Compound; System; Functional; Remark; Closest Bi-Cu separation at the solute atom [angstrom]; Bi solute charge from Bader analysis [e]; Voronoi cell volume of the Bi solute [Å³]
Bi at the coincidence interface of Cu(111) with Ta-terminated rock-salt TaN(111); most stable site, one solute atom per 0.72 nm², matched at 13:9 surface cells, rotated by 13.9°, TaN strained by -2.3% and -2.3%; r2SCAN; "an idealized interface, with no sites tried inside the TaN; the partner has distorted"; 2.65; 0.10; 13.7